Computed values

HF-induced splitting of Zr(OH)$_3$-OZr(OH)$_3$ (ZrO$_2$ model cluster) at its Zr–O bond with H$_3$O⁺ as co-reactant under aqueous conditions, 1 M pre-complexed etchant, +3 explicit H2O, new metal-ligand bond forms first by ωB97M-V/SMD//B3LYP-D4 (remark: this method missed its lab check; the metal has fewer neighbors than in many solids, so may react far more easily than its film; the metal may hold too few waters; ωB97M-V's barriers on metals are below measured ones; forms with a further bridge, which can be much lower, were left out) -> electronic part (gas phase) of the Gibbs activation barrier at 25 °C 46.9 kJ/mol, continuum solvation component of the Gibbs free energy barrier at 25 °C 12.0 kJ/mol, zero-point component ΔE$_{ZPE}$ of the Gibbs activation energy at 25 °C -6.2 kJ/mol, thermal correction to ΔH‡ at 25 °C (ZPE not included) 0.5 kJ/mol, entropic contribution (−TΔS‡) to the Gibbs free energy of activation at 25 °C -3.3 kJ/mol
hydrolysis of the Mo–O bond in the MoO$_3$ cluster model MoO$_2$(OH)-OMoO$_2$OH by H2O in aqueous solution, hydrolysis in pure water, 3 additional explicit water molecules by ωB97M-V/C-PCM//B3LYP-D4 (remark: this method missed its lab check; in ωB97M-V/SMD it lies below a neighboring minimum, so is no barrier from that side; includes the metal's uptake of water; the metal may hold too few waters; forms with a further bridge, which can be much lower, were left out) -> ΔG$_{TS}$ relative to the free reactants for Mo–O bond scission at 25 °C 14.9 kJ/mol
gas-phase addition pathway from MoO$_2$F$_2$ + BCl$_3$ to MoO(BCl$_2$O)ClF$_2$ by transition-state theory with Eckart tunneling on PW6B95-D3(BJ)//ωB97X-D3(BJ) (remark: not checked against measurements; a lower saddle may exist; may be far slower at low pressure) -> log10 of the bimolecular rate constant in cm³/(molecule·s) at 100 °C (high-pressure limit) -16.7, log10 of the bimolecular rate constant in cm³/(molecule·s) at 200 °C (high-pressure limit) -16.2, log10 of the bimolecular rate constant in cm³/(molecule·s) at 300 °C (high-pressure limit) -15.9, log10 of the bimolecular rate constant in cm³/(molecule·s) at 400 °C (high-pressure limit) -15.6
reaction Cu(acac)2* + O* → Cu(acac)* + CH3C(O)2CHC(CH3)O* on Cu(111), acac: acetylacetonate by RPBE//rev-vdW-DF2 (remark: this method puts whole depositions too far uphill) -> ΔE$_{rxn}$ (species adsorbed separately) 0.08 eV
the gas-phase reaction Ru(C6H6)(dmbd) → Ru(dmbd) + C6H6, dmbd: 2,3-dimethylbutadiene by r2SCAN-D4//PBE0-D3(BJ) (remark: not checked against measurements) -> bond dissociation enthalpy at 298 K 303.3 kJ/mol
Sr$_2$PbGe$_2$ (strontium lead germanide) [Cmmm], r2SCAN-relaxed structure, a < c < b by r2SCAN + Boltzmann transport with a constant relaxation time (remark: this method missed its lab check on Hall coefficients for a constant mean free path; a component's sign depends on the scattering that is assumed) -> low-field ordinary Hall constant at 295 K for a field applied along the a direction (positive if hole-like) 1.15 ×10⁻¹⁰ m³/C, ordinary R$_H$ at 295 K (H ∥ b, low-field limit, negative if electron-like) -0.640 ×10⁻¹⁰ m³/C, low-field ordinary Hall coefficient R$_H$ at 295 K for B ∥ c 2.63 ×10⁻¹⁰ m³/C, low-field ordinary Hall constant at 295 K, averaged over field directions (positive if hole-like) 1.05 ×10⁻¹⁰ m³/C
gaseous SnHMe2⁻, singlet, anion of: hydridodimethyltin by ωB97X-D3(BJ) -> q$_{Hirshfeld}$(Sn) -0.17 e, Hirshfeld net atomic charge of the lone H substituent at the central Sn -0.20 e, Hirshfeld charge q(CH3) of each methyl ligand -0.32 e
gas-phase reaction Hf(CH3O)3Cp + Si(OH)2(OSiH3)2 → Hf(OSi(OH)(OSiH3)2)(CH3O)3 + CpH, second reactant: a molecular model of a geminal silanol; surface modeled: silica by PW6B95-D3(BJ)//ωB97X-D3(BJ) (remark: not checked against measurements) -> enthalpy of reaction at 298 K -21.4 kJ/mol
AlH(CH$_3$)$_2$* dissociation to AlH(CH$_3$)* and CH$_3$* on Al–Sc-terminated Al$_3$Sc(111) with an adlayer of 16.4 Al atoms nm⁻², cell cross-section 1.16 nm^2 by RPBE//rev-vdW-DF2 (remark: the surface itself rearranges; the layer rearranges into a lower form than its reference; an adsorbed state may be short-lived; counts from the reactant's rearranged layer) -> activation energy from the adsorbed reactant 0.61 eV
α-cristobalite SiO2(101) with 4.9 NH2 per nm², band of the rock of NH2 bonded to Si (mixed with the motion of the slab's own bonds; Si-N stretch of NH2 bonded to Si; 9 modes per cell), 1.6 nm² cell by r2SCAN+rVV10 (remark: such values missed their lab check in r2SCAN+rVV10; one of several forms of this termination) -> harmonic band position averaged over modes with intensities as weights 915 cm⁻¹, harmonic freq. (deuterated, H → D) 804 cm⁻¹
gas-phase reaction Si(CH3)3(OCH3) + SiH(NH2)3 → SiH(CH3)3 + Si(NH2)3(OCH3), second reactant: a molecular model of a hydride on nitride; surface modeled: silicon nitride by ωB97M-V//ωB97X-D3(BJ) (remark: not checked against measurements) -> enthalpy of reaction at 298 K -13.8 kJ/mol, ΔG$_r$ at 1 bar and 100 °C -12.1 kJ/mol, ΔG$_r$ at 1 bar and 200 °C -11.6 kJ/mol, ΔG$_r$ at 1 bar and 300 °C -11.1 kJ/mol, ΔG$_r$ at 1 bar and 400 °C -10.7 kJ/mol
amorphous InGaZnO$_4$ cooled from the melt at 270 K/ps, Ga atom (bonded to 4 O; 2.83 Å from the defect) at an O vacancy holding one H (charge +1; as H on metal; the missing O was bonded to 2 In and 2 Zn; nearest metals Zn at 1.8 Å, Zn at 1.8 Å, In at 2.6 Å, In at 2.7 Å and Ga at 2.8 Å) by r2SCAN (remark: not checked against measurements; a learned potential made the glass; without the cell's charged background, about 0.2 eV higher per unit of positive charge; with the core hole its sign may differ) -> initial-state contribution to the Ga 1s binding energy shift from the average over Ga atoms in the defect-free film -0.23 eV, initial-state contribution to the Ga 1s binding energy shift, referenced to the same atom with no defect present -0.01 eV
zinc-blende gallium arsenide, silicon–hydrogen defect pair (Si$_\text{Ga}$–H$_\text{i}$), q = 0 by r2SCAN -> ⟨q$_{Bader}$⟩ over 3 As atoms at 2.5 Å from the defect centre -0.76 e, ⟨q$_{Bader}$⟩ over 3 Ga atoms at 3.0 Å from the defect centre 0.68 e, ⟨q$_{Bader}$⟩ over 4 As atoms at 3.6 Å from the defect centre -0.66 e, ⟨q$_{Bader}$⟩ over 5 Ga atoms at 4.3 Å from the defect centre 0.67 e
AlN(10-10), with one OH on each top Al and one H on each top N, reaction O-H* + MoO2Cl2 → O-MoO2Cl* + HCl (first ligand exchange), 0.93 nm² cell by rev-vdW-DF2//r2SCAN+rVV10 (remark: r2SCAN+rVV10 missed its lab check on barriers) -> E$_a$ (relative to the adsorbed state) 0.89 eV, transition-state energy relative to the separated reactants -0.39 eV, E$_a$,rev (from adsorbed products) 0.19 eV, ΔE‡_overall, largest rise from any state to a subsequent one, desorption step included 0.95 eV
beta-silicon nitride, interstitial arsenic by HSE06 (remark: a lower state may be missing; a charge may not be stable; the carriers may be the host's own; the host's gap may be too narrow; this method missed its lab check) -> E(+3/+2) - E$_{VBM}$ 0.03 eV, E$_{CBM}$ - E(+3/+2) 5.74 eV
N_O in amorphous In-Ga-Zn-O (In:Ga:Zn = 2:2:1), fourfold O site in the pristine host, with Ga at 1.93 Å, In at 2.09 and 2.15 Å, and Zn at 2.15 Å by r2SCAN (remark: a learned potential made the glass; not checked against measurements, and a related check on crystals missed; a single hole may be bound too weakly; one site in one model) -> effective correlation energy U 0.46 eV
gas-phase dissociative electron attachment e⁻ + GaMe2(nBu) → GaMe2 + nBu⁻ by B2GP-PLYP-D3(BJ)//ωB97X-D3(BJ) (remark: not checked against measurements) -> thermochemical threshold E$_{th}$(0 K) 3.16 eV
sinoite (disilicon dinitride oxide), aluminum–vacancy defect pair (Al$_\text{Si}$–Vac$_\text{O}$), charge -1, atom: N with 2 Si at 1.69 Å and 1 Al at 1.85 Å, 1.9 Å from the defect by r2SCAN (remark: the vacancy's electrons may be shared out unevenly) -> ground-state Bader charge of N -2.31 e, shift in the QTAIM atomic charge of N from its value in the defect-free crystal 0.00 e
the reaction NH3* + I* → NH2* + HI* on Si-terminated MnP-type RhSi(011) (axes b < a < c) by rev-vdW-DF2 -> breaking N-H bond distance at the TS 3.17 Å, length of the forming H-I bond in the transition state 1.65 Å, magnitude of the TS imaginary frequency with the slab atoms held fixed 80 cm⁻¹, q$_{ads}$(TS), net Bader charge -0.70 e, ΔE$_{ZPE}$‡ for the forward reaction -0.22 eV
HCl on hydroxylated β-Ga$_2$O$_3$(010) (5.8 terminal and 5.8 bridging OH per nm²), molecular adsorbate, areal density 0.73 nm⁻² by r2SCAN+rVV10 (remark: at best metastable, as a reacted form is lower in r2SCAN+rVV10) -> adsorbate charge state from Bader charge analysis (net charge, electron gain negative) -0.08 e, adsorbate-induced shift of the vacuum level 0.60 eV
aqueous-phase reaction of Si(OH)$_3$-OH with HF and H$_3$O⁺ that breaks the Si–O bond, 3 additional explicit water molecules, 1 M preassociated etchant, alternative associative pathway, not the lowest path found by ωB97M-V/SMD//B3LYP-D4 (remark: this method missed its lab check) -> effective activation Gibbs energy at 25 °C (maximum rise above the lowest preceding minimum, reactants included) 62.6 kJ/mol
isolated neutral N–Re diatomic system, lowest-energy electronic solution found, head-on encounter, energy as E$_{CM}$ by scalar-relativistic Hartree-Fock (remark: not checked against measurements; lacks spin-orbit coupling, which matters here) -> r$_{min}$(E = 3 eV) 1.393 Å, r$_{min}$(E = 10 eV) 1.242 Å, r$_{min}$(E = 30 eV) 1.068 Å, r$_{min}$(E = 100 eV) 0.858 Å
CoCp2 adsorbed on fluorinated monoclinic HfO2(001), with 7.6 bridging F per nm², coverage 0.95 per nm², intact by rev-vdW-DF2//r2SCAN+rVV10 (remark: not checked against measurements; one of several forms of this termination; the surface is metastable, as it has a lower form) -> E$_{slab}$+ads − E$_{slab}$ − E$_{ads}$,free -0.86 eV
bare Ru(0001), reaction HfCp2Me2 → C12H15Hf* + H* (by C-H scission; HfCp2Me2 = bis(cyclopentadienyl)dimethylhafnium), 1.01 nm² cell by optB88-vdW//r2SCAN+rVV10 (remark: not checked against measurements) -> reaction energy with the products still adsorbed, referenced to the separated reactants -1.79 eV